Calculated properties

Ba3Ca3Bi2SbH3 (R32), at 8 GPa
functional: hybrid DFT (HSE06)
V/N: 24 Å3/atom

tetragonal MnRh<sub>2</sub>Al<sub>3</sub> (P4/mmm, No. 123), +0.75% isotropic strain within the (001) plane
functional: hybrid DFT (HSE06)
net magnetization: 0.5 μB per atom

orthorhombic InAl<sub>3</sub>AsBi<sub>3</sub> (Amm2, No. 38)
functional: rev-vdW-DF2
remark: without LO-TO splitting
highest Γ-point phonon frequency: 310 cm-1

tetragonal TaAlW<sub>6</sub> (P4/mmm, No. 123)
functional: MACE-MPA-0 (machine-learned potential)
stiffness matrix element C44: 95.28 GPa
Poisson's ratio ν<sub>H</sub> in the Hill approximation: 0.349
longitudinal sound velocity v<sub>l</sub> (polycrystalline): 5.005 km/s
transverse acoustic velocity v<sub>T</sub> in polycrystalline form: 2.410 km/s
θ<sub>D</sub> from the mean sound velocity: 319.4 K

tetragonal K<sub>2</sub>BaS<sub>2</sub> (I4/mmm, No. 139)
functional: PET-OMat-S (machine-learned potential)
remark: without LO-TO splitting
highest Γ-point phonon frequency: 228 cm-1

trigonal Zn<sub>4</sub>SSe<sub>3</sub> (P3m1, No. 156)
functional: DFT (LDA)
V/N: 21 Å3/atom

rock-salt NaBr (Fm-3m, No. 225)
functional: AFQMC
bulk modulus B<sub>0</sub>: 23 GPa
measured: bulk modulus = 20 GPa (298 K)

orthorhombic Ta<sub>2</sub>TiVC<sub>4</sub> (Pmm2, No. 25)
functional: WC
average DOS within approximately ±0.2 eV of the Fermi level: 0.863 states/eV per atom